Computed values

r2SCAN+D3(BJ) predicts that PtZr2S3Se3 (space group P3m1) has a mean electron effective mass of 0.58 electron masses.

DFT (r2SCAN) gives BaMgCu2P2 (space group P-3m1) (-0.5% biaxial strain in the (11-20) plane) a lattice constant a of 4.053 Å, a lattice constant c of 7.812 Å, a density of 5.221 g/cm³, a mean distance to the nearest neighbour of 2.562 Å, a shortest distance from Cu to its first shell of neighbours of 2.353 Å and a longest distance from Cu to its first shell of neighbours of 2.363 Å.

DFT (r2SCAN) gives MnWB4 (space group Immm) a density of 9.127 g/cm³, a mean distance to the nearest neighbour of 1.954 Å, a mean distance from Mn to its 12 nearest neighbours of 2.376 Å and a mean distance from W to its 12 nearest neighbours of 2.386 Å.

hybrid DFT (HSE06) gives V6Mo3ZnW2 (space group Immm) (remark: without LO-TO splitting) a highest zone-center phonon frequency of 322 cm⁻¹.

DFT (r2SCAN) gives AuZn3 (space group Pm-3m) (remark: without LO-TO splitting) a highest zone-center phonon frequency of 177 cm⁻¹.

DFT (r2SCAN) gives Bi2TaNbO8 (space group P2) a volume of 13.3 Å³ per atom.

DFT (LDA) gives ordered Mg0.5Cd0.5Se (space group Cm) a volume of 26.7 Å³ per atom.

DFT (LDA) gives Mn2CoGa (space group F-43m) (under biaxial strain of +1.2% in the (001) plane) (remark: doubtful) a volume of 11.0 Å³ per atom.

hybrid DFT (HSE06) gives Sr2TiSnO6 (space group I4/m) a formation energy of -2.77 eV per atom.

DFT (PBEsol) predicts that Hf3CN2 (space group P-62m) (constrained to the Nb3CN2 lattice) has a density of states within about 0.2 eV of the Fermi level of 0.609 states/eV per atom, a Drude plasma energy (mean over directions) of 5.020 eV, a Drude plasma energy (in the basal plane) of 4.606 eV, a Drude plasma energy (along c) of 5.759 eV, a resistivity times mean free path, ρλ (mean over directions) of 8.654 10⁻¹⁶ Ω m² and a resistivity times mean free path, ρλ (in the basal plane) of 11.12 10⁻¹⁶ Ω m².

SevenNet-0 (machine-learned potential) gives InAl3Sb2As2 (space group Amm2) a bulk modulus of 53 GPa.

DFT (r2SCAN) gives La4Ni2Zn2BC (space group I4/mmm) a volume of 21.8 Å³ per atom.

DFT (PBEsol) predicts that Li3EuBi2S6 (space group C2/m) has a bulk modulus of 45 GPa.

In the lab, MgTiO3 (R-3) shows a band gap of 3.7 eV (298 K). DFT (LDA) predicts that magnesium titanate perovskite (space group Pnma) has a calculated band gap of 2.42 eV.

DFT (PBEsol) gives CaPbSe2 (space group R-3m) (remark: doubtful) a static dielectric constant of 26.3.

Tersoff (force field) predicts that wurtzite beryllium oxide ([0001], [1-100] shear strain component = +1.8%) has an energy relative to the unstrained cell of 1.227 meV/atom and a shear stress of 2.962 GPa.